Simulation summary

fluorinated α-Al2O3(0001), with 10.2 F per nm², reaction Al(NMe2)* + F* + Ga(NMe2)3(g) → Al(NMe2)2* + GaF(NMe2)2(g) at a top Al atom (originally bonded to 3 F and 3 O), in a rebuilt form of the surface, 1.37 nm² cell
functional: r2SCAN+rVV10
remark: not checked against measurements; the starting site has a lower form; the surface has many rebuilt forms, and lower ones may exist
energy change on ligand uptake: -0.17 eV

amorphous HfO2 with 6.7 F per nm², reaction HfBr2* + F* + SiBr4(g) → HfBr3* + SiFBr3(g) at a top Hf atom (originally bonded to 5 F and 1 O), 1.19 nm² cell
functional: HSE06-D3(BJ)//r2SCAN+rVV10
remark: not checked against measurements; a state may be metastable; one patch of a glass that a learned potential made; the surface is metastable, as it has a lower form
energy change on ligand uptake: -0.35 eV

α-AlF3(01-12) + 1 AlF3, reaction Al(hfac)* + F* + Hhfac(g) → Al(hfac)2* + HF(g) at the added Al atom (originally bonded to 5 F), A = 1.92 nm² per surface cell
functional: rev-vdW-DF2//r2SCAN+rVV10
remark: not checked against measurements; a state may be metastable; crowded by its periodic images
energy change on ligand uptake: -0.57 eV